Compound & Space group & Theory & Real dielectric function ε1(633 nm) & Dielectric loss factor ε″ at 633 nm wavelength \\
\hline
tetragonal Mg2NbPd9 & P4/mmm, no. 123 & r2SCAN & -6.3 & 35 \\
hexagonal CaScIn & P63/mmc, no. 194 & r2SCAN & -4.2 & 17 \\
TiV2Ru & Immm & r2SCAN & 9.1 & 33 \\
tetragonal La2YPd9 & P4/mmm, no. 123 & r2SCAN & 21 & 19 \\
cubic MgTaCoRu & F-43m, no. 216 & r2SCAN & 9.1 & 24 \\
ErTiGe & P4/nmm & r2SCAN & 11 & 17 \\
tetragonal YMg8Zn4 & I4/mmm, no. 139 & r2SCAN & -24 & 30 \\
Pd2PtAgAu4 & P4/mmm & r2SCAN & -8.7 & 15 \\
InSb3 & Cmcm & r²SCAN+rVV10 & -17 & 35 \\
tetragonal ordered Hf0.5Zr1.5Sb & P-4m2, no. 115 & r2SCAN & 3.0 & 21 \\
orthorhombic Sc3HfSb4 & Cmmm, no. 65 & r²SCAN+rVV10 & 10 & 14 \\
rhombohedral Ba2PdPtGa6 & R-3m, no. 166 & r2SCAN & -1.8 & 31 \\
monoclinic Ag8Zn3Al2 & C2/m, no. 12 & r2SCAN & -14 & 15 \\
rhombohedral Y2AuZn16 & R3m, no. 160 & r2SCAN & 0.99 & 22 \\
tetragonal VPdAl2 & P4/mmm, no. 123 & r2SCAN & 4.3 & 27 \\
Rh6Zn5B & Immm & r2SCAN & 0.14 & 15 \\